Calculated properties

In₃Se₄ (P4̄3m, #215); r²SCAN+rVV10; mass per unit volume: 5.15 g/cm^3; decomposition energy ΔEd (compound minus competing phases): 99 meV atom⁻¹; atomization energy per atom: 3.25 eV/atom; N(EF): 0.33 per eV per atom
Zn₂GeSiN₄ (Pmn2₁, #31); DFT (r2SCAN); mass per unit volume: 5.54 g/cm^3; decomposition energy ΔEd (compound minus competing phases): 40 meV atom⁻¹; atomization energy per atom: 4.44 eV/atom
Ag₂SrGeTe₄ (I222, #23); r²SCAN+rVV10; mass per unit volume: 6.04 g/cm^3; decomposition energy ΔEd (compound minus competing phases): 27 meV atom⁻¹; atomization energy per atom: 3.33 eV/atom; N(EF): 0.06 per eV per atom
ZnCd₂O₃ (Imm2, #44); DFT (r2SCAN); mass per unit volume: 6.39 g/cm^3; decomposition energy ΔEd (compound minus competing phases): 77 meV atom⁻¹
Hf5Sn3 (P63/mcm); DFT (r2SCAN); mass per unit volume: 11.87 g/cm^3; decomposition energy ΔEd (compound minus competing phases): -24 meV atom⁻¹; atomization energy per atom: 5.63 eV/atom; N(EF): 0.45 per eV per atom
β-K2SO4-type MoRb₂O₄; r²SCAN+U; mass per unit volume: 3.83 g/cm^3; decomposition energy ΔEd (compound minus competing phases): 8 meV atom⁻¹; vs experiment: density 3.831 g/cm³ (II, orthorhombic, Pmcn setting, X-ray powder diffraction)
Cu2InAlSeS3 (P1); DFT (r2SCAN); mass per unit volume: 4.49 g/cm^3; decomposition energy ΔEd (compound minus competing phases): 25 meV atom⁻¹; atomization energy per atom: 3.91 eV/atom
ScPdSn (P-62c); DFT (r2SCAN); mass per unit volume: 7.69 g/cm^3; decomposition energy ΔEd (compound minus competing phases): -37 meV atom⁻¹; atomization energy per atom: 4.66 eV/atom; N(EF): 0.33 per eV per atom
Zr₂HfSe₆ (P3̄m1, #164); rev-vdW-DF2; mass per unit volume: 6.15 g/cm^3; decomposition energy ΔEd (compound minus competing phases): -1 meV atom⁻¹
Y₄CI₅ (C2/m, #12); optB86b-vdW; mass per unit volume: 5.54 g/cm^3; decomposition energy ΔEd (compound minus competing phases): -20 meV atom⁻¹; N(EF): 0.46 per eV per atom
Pt₃TiSc₂ (P4/mmm, #123); revTPSS; mass per unit volume: 11.86 g/cm^3; N(EF): 0.78 per eV per atom
Sn₄S₅ (I4/m, #87); r²SCAN+rVV10; mass per unit volume: 4.84 g/cm^3; decomposition energy ΔEd (compound minus competing phases): 106 meV atom⁻¹; atomization energy per atom: 3.64 eV/atom; N(EF): 0.38 per eV per atom
CuNiYSi₂ (I4̄m2, #119); DFT (r2SCAN); mass per unit volume: 5.85 g/cm^3; decomposition energy ΔEd (compound minus competing phases): 5 meV atom⁻¹; N(EF): 0.36 per eV per atom
CaGeTe₂ (Pm, #6); r²SCAN+rVV10; mass per unit volume: 5.01 g/cm^3; decomposition energy ΔEd (compound minus competing phases): 47 meV atom⁻¹; atomization energy per atom: 3.77 eV/atom
InSc₃O (Pm3̄m, #221); DFT (r2SCAN); mass per unit volume: 5.06 g/cm^3; decomposition energy ΔEd (compound minus competing phases): -25 meV atom⁻¹; atomization energy per atom: 5.08 eV/atom; N(EF): 0.65 per eV per atom
NbSe₃ (P2₁/m, #11); r²SCAN+rVV10; mass per unit volume: 6.30 g/cm^3; decomposition energy ΔEd (compound minus competing phases): -23 meV atom⁻¹; atomization energy per atom: 4.52 eV/atom; N(EF): 0.17 per eV per atom; vs experiment: NbSe3 (monoclinic, Pm): density 6.406 g/cm³